Simulation summary

Task: estimate the DFT (r2SCAN) result for Th2N2Te (space group I4/mmm).
Answer: energy above hull 0.0 meV/atom, cohesive energy 6.83 eV/atom, density 9.28 g/cm³ and formation energy with spin-orbit coupling -2.077 eV/atom
As measured, it has a density of 9.44 g/cm³ ((Na0.25Bi0.75)2O2Cl type, X-ray density).

Q: What does DFT (r2SCAN) give for hexagonal AlCa₆N₅ (space group P6₃/mcm)?
A: The energy above hull is 8 meV/atom, the cohesive energy is 4.43 eV/atom and the density is 2.71 g/cm³.

Q: What does r2SCAN+U give for CrSiF6 (space group P-1)?
A: The energy above hull is 0.0 meV/atom and the density is 3.43 g/cm³.

Task: estimate the DFT (r2SCAN) result for monoclinic MoZnO₄ (space group P2₁/c).
Answer: energy above hull 0.0 meV/atom, cohesive energy 5.06 eV/atom and density 4.47 g/cm³
When MoZnO4 (P-1) is measured, the density is 4.34 g/cm³.

Task: estimate the DFT (r2SCAN) result for tetragonal AlRbF₄ (space group P4/mbm).
Answer: energy above hull 0.0 meV/atom, cohesive energy 4.96 eV/atom and density 3.81 g/cm³

Q: What does DFT (r2SCAN) give for cubic SnNa₈P₄ (space group Fd-3m)?
A: The energy above hull is 0.0 meV/atom, the cohesive energy is 2.45 eV/atom, the density is 2.25 g/cm³ and the formation energy with spin-orbit coupling is -0.496 eV/atom.

Q: What does r2SCAN+rVV10 give for frolovite (CaB₂O₈H₈)?
A: The energy above hull is 4 meV/atom, the cohesive energy is 4.75 eV/atom and the density is 2.33 g/cm³.
In experiments on it, the density is 2.14 g/cm³ (frolovite).

Task: estimate the r2SCAN+rVV10 result for cubic Tl₂TeCl₆ (space group Fm-3m).
Answer: energy above hull 0.0 meV/atom, cohesive energy 2.71 eV/atom, density 4.97 g/cm³ and formation energy with spin-orbit coupling -0.980 eV/atom